| formula | symmetry | system | theory | remark | result |
|---|---|---|---|---|---|
| Pt2Zn4AlSi | P-6m2 | - | HSE06 hybrid DFT | - | mean density of states in a window of roughly ±0.2 eV centred on E$_{F}$ 0.120 states/eV per atom |
| MoCo3Si4 | R3 | +1.5% biaxial strain in the (10-10) plane | GAM | - | mean density of states in a window of roughly ±0.2 eV centred on E$_{F}$ 0.813 states/eV per atom |
| Ca$_{2}$MoO$_{6}$Sc | #12 | - | vdW-DF-cx | - | mean density of states in a window of roughly ±0.2 eV centred on E$_{F}$ 0.398 states/eV per atom |
| Al$_{2}$LaY | #123 | - | DFT (PBEsol) | - | mean density of states in a window of roughly ±0.2 eV centred on E$_{F}$ 0.415 states/eV per atom; Fermi-surface average of v$_{F}$ 4.550 10⁵ m/s |
| Bi$_{2}$FeNb$_{6}$ | #189 | - | DFT (PBEsol) | - | mean density of states in a window of roughly ±0.2 eV centred on E$_{F}$ 0.781 states/eV per atom |
| CoCu$_{2}$Ni$_{3}$ | #156 | uniaxially strained by +2.4% along [11-20] | DFT (PBEsol) | - | mean density of states in a window of roughly ±0.2 eV centred on E$_{F}$ 0.995 states/eV per atom; spin polarization around the Fermi energy -62.75 %; maximum site-projected spin moment 1.676 μ_B; strain energy per atom 4.445 meV atom⁻¹; σ$_{uniaxial}$ (tensile > 0) 5.314 GPa |
| Al$_{2}$In | #164 | (0001) plane strained biaxially by -3%, remaining dimensions unchanged | WC | - | mean density of states in a window of roughly ±0.2 eV centred on E$_{F}$ 0.406 states/eV per atom; Fermi-surface average of v$_{F}$ 12.84 10⁵ m/s; strain energy per atom 17.73 meV atom⁻¹; mean in-plane normal stress in the tension-positive convention -5.449 GPa |
| MoRh | #123 | -0.8% (001) biaxial strain | DFT-LDA | - | mean density of states in a window of roughly ±0.2 eV centred on E$_{F}$ 0.538 states/eV per atom; Fermi-surface average of v$_{F}$ 7.169 10⁵ m/s |
| RbLiCuSe2 | I-4m2 | - | HSE06 hybrid DFT | - | mean density of states in a window of roughly ±0.2 eV centred on E$_{F}$ 0.409 states/eV per atom |
| Au$_{3}$CuLa$_{2}$Sb$_{4}$ | #115 | - | DFT (PBEsol) | doubtful | mean density of states in a window of roughly ±0.2 eV centred on E$_{F}$ 0.295 states/eV per atom |
| CuSi$_{2}$V$_{2}$ | #127 | - | DFT (PBEsol) | - | mean density of states in a window of roughly ±0.2 eV centred on E$_{F}$ 1.073 states/eV per atom |
| ZrVCu2Sn4 | P4mm | - | WC | - | mean density of states in a window of roughly ±0.2 eV centred on E$_{F}$ 0.434 states/eV per atom |
| GaMg$_{4}$Zn | #123 | uniaxially strained by -1.5% along [100] | SCAN+rVV10 | - | mean density of states in a window of roughly ±0.2 eV centred on E$_{F}$ 0.367 states/eV per atom |
| AuIn$_{2}$IrMg$_{4}$ | #187 | - | vdW-DF3-opt1 | - | mean density of states in a window of roughly ±0.2 eV centred on E$_{F}$ 0.368 states/eV per atom |
| CdAg3 | P63/mmc | +1.5% biaxial strain in the (0001) plane, other dimensions held | vdW-DF | - | mean density of states in a window of roughly ±0.2 eV centred on E$_{F}$ 0.262 states/eV per atom |
| CuPt$_{2}$Zn | #225 | - | DFT-LDA | - | mean density of states in a window of roughly ±0.2 eV centred on E$_{F}$ 0.176 states/eV per atom; Fermi-surface average of v$_{F}$ 9.662 10⁵ m/s |
| S$_{6}$Ta$_{3}$W | #146 | - | DFT-LDA | - | mean density of states in a window of roughly ±0.2 eV centred on E$_{F}$ 0.562 states/eV per atom |
| D019 InNi$_{3}$ | - | +3% (0001) biaxial strain | r2SCAN meta-GGA | - | mean density of states in a window of roughly ±0.2 eV centred on E$_{F}$ 0.799 states/eV per atom; spin polarization around the Fermi energy -53.78 %; maximum site-projected spin moment 0.296 μ_B |
| IrOs$_{5}$ | #38 | - | DFT-LDA | - | mean density of states in a window of roughly ±0.2 eV centred on E$_{F}$ 0.574 states/eV per atom |
| GeNa$_{2}$SnZn$_{2}$ | #187 | - | r2SCAN+SOC | - | mean density of states in a window of roughly ±0.2 eV centred on E$_{F}$ 0.316 states/eV per atom |
| Ge$_{5}$Pb$_{2}$Sn | #25 | uniaxially strained by -0.75% along [001] | r2SCAN meta-GGA | - | mean density of states in a window of roughly ±0.2 eV centred on E$_{F}$ 0.115 states/eV per atom; strain energy per atom 0.280 meV atom⁻¹; σ$_{uniaxial}$ (tensile > 0) -0.398 GPa |
| Bi$_{2}$Hf$_{6}$Zn | #189 | - | TM | - | mean density of states in a window of roughly ±0.2 eV centred on E$_{F}$ 0.431 states/eV per atom |
| CoCu3 | I4/mmm | - | DFT (PBEsol) | - | mean density of states in a window of roughly ±0.2 eV centred on E$_{F}$ 1.227 states/eV per atom; Fermi-surface average of v$_{F}$ 1.835 10⁵ m/s; spin polarization around the Fermi energy -74.75 %; maximum site-projected spin moment 1.337 μ_B; magnetocrystalline anisotropy per atom (positive favours an easy axis over an easy plane) 0.028 meV atom⁻¹; uniaxial magnetocrystalline anisotropy constant K$_{u}$ (positive for easy axis) 0.402 MJ/m³ |
| Nb$_{5}$Se$_{4}$ | #87 | (110) plane strained biaxially by +3%, remaining dimensions unchanged | HSE06 hybrid DFT | - | mean density of states in a window of roughly ±0.2 eV centred on E$_{F}$ 0.414 states/eV per atom |